Computed values

formula & symmetry & case & theory & remark & result \\
\hline
ordered In0.5Ga0.5Se0.5Te0.5 & R3m, No. 160 & - & LDA (VWN) & - & directionally averaged hole effective mass (harmonic mean) 0.138 m0 \\
InTe & Fm-3m & (110) surface, 11.1 Å film & DFT (PBE) & - & E_vac − EF 4.4 eV \\
M-type LuTaO4 & - & W_Ta, site fraction 1/4 & LAK & doubtful: it includes the strain energy of another functional's geometry & substitutional energy 3.7 eV \\
Bi2Sb4Se9 & - & two-dimensional crystal & PBE+D3(BJ) & doubtful: it includes the strain energy of another functional's geometry & enthalpy of mixing from the two-dimensional end members Bi2Se3 and Sb2Se3 of the same structure type -1.455 meV atom⁻¹ \\
In3P2As & C222_1, No. 20 & - & PBE+D3(BJ) & - & cell volume per atom 27 Å^3/atom \\
Al2NP & P3m1 & (11-20) surface, 8.7 Å film & revPBE & doubtful: it includes the strain energy of another functional's geometry & surface energy 0.2 J/m² \\
Pd3Cu(100) surface & I4/mmm, No. 139 & 7.6 Å thin film & DFT-LDA & doubtful: it includes the strain energy of another functional's geometry & surface energy 2.1 J/m² \\
TaIrSi2(100) surface & Pmn2_1, No. 31 & 6.2 Å thin film & DFT (PBEsol) & - & electronic density of states near the Fermi level (within about 0.2 eV) 0.643 states/eV per atom \\
ordered Mg0.5Zn0.5O & R-3m, No. 166 & Cl_O, in-plane biaxial strain of +2.4%, (0001) orientation (pseudocubic {111}), 1-in-14 substitution & DFT (PBEsol) & - & unit cell dimension a 3.079 Å; cell parameter along the c axis 14.96 Å; average bond length at the dopant site (6 nearest neighbors) 2.420 Å; change in cell volume per atom 3.887 % \\
altaite (PbTe) & - & (110) facet, 11.5 Å thin film & DFT (PBEsol) & - & surface energy 0.4 J/m² \\
beta-Co(111) surface & - & 10.0 Å thin film & DFT (PBEsol) & - & magnetic moment 1.7 μ_B/atom \\
Ga5AlP3As3 & P1, No. 1 & Ge_As (next to 4 Ga), site fraction 1/9 & PET-OMat-S+D3(BJ) (machine-learned potential) & - & substitutional energy 1.1 eV \\